- BeCd3S2Se2 (R3m): PET-MAD-S 1.6+D3(BJ) (machine-learned potential) bulk elastic modulus 60 GPa